Computed values

Compound & System & Functional & Remark & Result \\
\hline
Si$_{0.5}$Ge$_{0.5}$(100)-2×1 capped with one H per dimer atom & etch step (*Ge)(*GeH)(*Si)SiH + Cl2(g) → (*Ge)(*Si)SiHCl + *GeHCl (Cl2 breaking the Si-Ge dimer bond), starting geometry around one Si atom: bonds of 1.49 Å (Si-H), 2.36 Å (Si-Si), 2.40 and 2.45 Å (Si-Ge), in a cell of 1.22 nm² & r²SCAN+rVV10 & one random arrangement of the alloy & interatomic Si-Cl distance in the activated complex (bond made by the reaction) 4.67 angstrom; interatomic Ge-Cl distance in the activated complex (bond made by the reaction) 2.73 angstrom; r‡(Cl-Cl), bond cleaved in the reaction 2.26 angstrom; Si-Ge separation at the saddle point (bond broken in the reaction) 2.72 angstrom; ν$_{imag}$ of the transition state (lower bound) 122 1/cm \\
pristine Ru(0001) surface & reaction SiCl4 → SiCl3* + Cl* (dissociative adsorption), 1.01 nm² surface cell & r²SCAN+rVV10 & - & TS bond length of the Si–Cl bond that is cleaved 2.08 angstrom; lower bound on the magnitude of the imaginary frequency at the transition state 148 1/cm \\
Si(111) with one H on each top Si atom & etch step (*Si)SiCl3 → *SiCl + SiCl2(g) (SiCl2 leaving), 1.15 nm² surface cell & r²SCAN+rVV10 & - & interatomic Si-Cl distance in the activated complex (bond made by the reaction) 2.34 angstrom; Si-Cl separation at the saddle point (bond broken in the reaction) 2.33 angstrom; r‡(Si-Si), bond cleaved in the reaction 2.72 angstrom; ν$_{imag}$ of the transition state (lower bound) 129 1/cm \\
clean TiN(100) & reaction SiMe3Cl → SiMe3* + Cl* (dissociative adsorption), 1.16 nm² surface cell & r²SCAN+rVV10 & its electronic state is in doubt & TS bond length of the Si–Cl bond that is cleaved 2.43 angstrom; lower bound on the magnitude of the imaginary frequency at the transition state 150 1/cm \\
α-cristobalite SiO$_2$(101) surface with 4.9 single silanols/nm² & etch step (*O)3Si(SH) + HCl(g) → (*O)2SiCl(SH) + *OH (HCl breaking the Si-O back bond), 1.63 nm² surface cell & r²SCAN+rVV10 & - & Si-Cl distance at the transition state (a bond that the reaction forms) 2.42 Å; O-H distance at the transition state (a bond that the reaction forms) 0.98 Å; scissile Cl–H bond length in the transition structure 2.19 angstrom; scissile Si–O bond length in the transition structure 1.88 angstrom \\
(0001) surface of β-Si$_3$N$_4$ with 6.0 NH$_2$ nm⁻² and 6.0 NH nm⁻² & etch step (*N)SiF3 + HCl(g) + H2O(g) → *NH + H2O(g) + SiClF3(g) (HCl breaking the last Si-N back bond, with H2O as the proton's relay; once the site has reacted with 2 HF; the site also has a dative bond), 1.50 nm² surface cell & r²SCAN+rVV10 & other bonds change too; the reference surface relaxed to a lower form; the saddle covers only a later part of the step & interatomic Si-Cl distance in the activated complex (bond made by the reaction) 4.32 angstrom; interatomic O-H distance in the activated complex (bond made by the reaction) 1.09 angstrom; interatomic N-H distance in the activated complex (bond made by the reaction) 1.54 angstrom; Cl-H separation at the saddle point (bond broken in the reaction) 1.72 angstrom; O-H separation at the saddle point (bond broken in the reaction) 1.10 angstrom; Si-N separation at the saddle point (bond broken in the reaction) 1.82 angstrom \\